At the PW91 level, cubic ordered Na₀.₇₅Li₀.₂₅Br (P-43m) shows a lowest ω_opt(Γ) (< 0 if imaginary) of 43.76 1/cm and an average high-frequency dielectric constant of 2.386.
According to PET-OMat-S (machine-learned potential), NbP (I41md) (-1% biaxial strain in the (001) plane) has a lowest ω_opt(Γ) (< 0 if imaginary) of 178.4 1/cm.
According to GFN1-xTB (tight binding), monoclinic ordered InP₀.₄As₀.₆ (Cm) has a lowest ω_opt(Γ) (< 0 if imaginary) of 24.72 1/cm.
At the PET-OMat-S (machine-learned potential) level, orthorhombic HfTaSi (Pnma) shows a lowest ω_opt(Γ) (< 0 if imaginary) of 86.49 1/cm.
According to PET-OMat-S (machine-learned potential), a sheet of H2CdO2 has a lowest ω_opt(Γ) (< 0 if imaginary) of 205.6 1/cm.
At the PBE+D3(BJ) level, monoclinic ordered ZrI₁.₅Br₁.₅ (Pm) shows a lowest ω_opt(Γ) (< 0 if imaginary) of 43.19 1/cm.
At the MACE-MPA-0 (machine-learned potential) level, orthorhombic Mn₂AlC₂ (Cmmm) (remark: doubtful: it relaxed to a cell whose proportions differ from the given one's by over 8%) shows a lowest ω_opt(Γ) (< 0 if imaginary) of -273.9 1/cm.
According to PBEsol, tetragonal tungsten digermanide (I4/mmm) (on the lattice of WSi2) has a lowest ω_opt(Γ) (< 0 if imaginary) of 208.9 1/cm.
At the PBEsol level, Zr2CN (P4/mmm) shows a lowest ω_opt(Γ) (< 0 if imaginary) of 215.5 1/cm.
According to MACE-MPA-0 (machine-learned potential), monoclinic HfZrNb₂O₈ (C2/m) has a lowest ω_opt(Γ) (< 0 if imaginary) of -110.5 1/cm.
At the PET-OMAD-S (machine-learned potential) level, tetragonal Y₂ScInN₄ (P4mm) shows a lowest ω_opt(Γ) (< 0 if imaginary) of 83.95 1/cm.
According to PBEsol, chalcopyrite copper gallium selenide (+1.6% biaxial strain in the (001) plane) has a lowest ω_opt(Γ) (< 0 if imaginary) of 61.73 1/cm.
According to PET-OMAD-S (machine-learned potential), FeB-type titanium monosilicide has a lowest ω_opt(Γ) (< 0 if imaginary) of 171.5 1/cm.
At the vdW-DF-C09 level, RbBrF6 (R-3) (on the lattice of CsBrF6) shows a lowest ω_opt(Γ) (< 0 if imaginary) of 53.73 1/cm.
At the CHGNet 0.3.0 (machine-learned potential) level, hexagonal Ni₃GeS₄O (P-6m2) shows a lowest ω_opt(Γ) (< 0 if imaginary) of 50.11 1/cm.
At the SevenNet-0 (machine-learned potential) level, tetragonal Zn₄GeSiO₈ (I-4) shows a lowest ω_opt(Γ) (< 0 if imaginary) of 93.85 1/cm.
According to MACE-MPA-0+D3(BJ) (machine-learned potential), hexagonal tungsten silicide (P6₂22) (-4.5% biaxial strain in the (0001) plane, other dimensions held) has a lowest ω_opt(Γ) (< 0 if imaginary) of 148.6 1/cm.
According to PBEsol, CuPt-ordered In₀.₅Ga₀.₅P (at 3 GPa) has a lowest ω_opt(Γ) (< 0 if imaginary) of 57.62 1/cm.
At the MACE-MPA-0 (machine-learned potential) level, cubic B₄PN₃ (P-43m) shows a lowest ω_opt(Γ) (< 0 if imaginary) of 367.2 1/cm.
At the LDA level, SnMoS4 (P-6m2) (-2% biaxial strain in the (0001) plane) shows a lowest ω_opt(Γ) (< 0 if imaginary) of 38.67 1/cm.
At the PBEsol level, InGa2ScN4 (P3m1) shows a lowest ω_opt(Γ) (< 0 if imaginary) of 76.22 1/cm.
At the LDA level, trigonal titanium(IV) sulfide (P-3m1) (+3% biaxial strain in the (0001) plane, other dimensions held) shows a lowest ω_opt(Γ) (< 0 if imaginary) of 154.4 1/cm.
At the SevenNet-l3i5 (machine-learned potential) level, AlRhCu2 (P4/mmm) shows a lowest ω_opt(Γ) (< 0 if imaginary) of 141.7 1/cm.
At the LDA level, a sheet of Si₃H (-1% biaxial strain in its plane) shows a lowest ω_opt(Γ) (< 0 if imaginary) of 67.37 1/cm.
At the PBE level, orthorhombic aluminium niobate (Cmmm) (+1% uniaxial strain along [001]) shows a lowest ω_opt(Γ) (< 0 if imaginary) of -109.4 1/cm.
At the SevenNet-0 (machine-learned potential) level, tetragonal MnFeNi₆ (P4/mmm) shows a lowest ω_opt(Γ) (< 0 if imaginary) of 120.9 1/cm.
According to PBE+D3(BJ), orthorhombic LiC (Immm) (+4.5% biaxial strain in the (001) plane) has a lowest ω_opt(Γ) (< 0 if imaginary) of 290.7 1/cm.
According to r²SCAN, rhombohedral ordered Si₀.₅Ge₀.₂₅Sn₀.₂₅ (R3m) (+2.4% uniaxial strain along [1-100]) (remark: doubtful: differences from other cells or methods may come from unequal k-meshes, smearings or other settings) has a lowest ω_opt(Γ) (< 0 if imaginary) of 65.17 1/cm.
According to PBEsol, SnPbSi14 (P-42m) (on the lattice of SnGeSi14) has a lowest ω_opt(Γ) (< 0 if imaginary) of 55.60 1/cm.
According to r²SCAN, GeSi3O8 (Immm) (at 8 GPa) has a lowest ω_opt(Γ) (< 0 if imaginary) of 205.0 1/cm.
At the SevenNet-l3i5 (machine-learned potential) level, PdNiGe2 (P21/m) shows a lowest ω_opt(Γ) (< 0 if imaginary) of 75.29 1/cm.
At the PBE level, trigonal Cd₂HgS₃ (P3m1) shows a lowest ω_opt(Γ) (< 0 if imaginary) of 27.49 1/cm.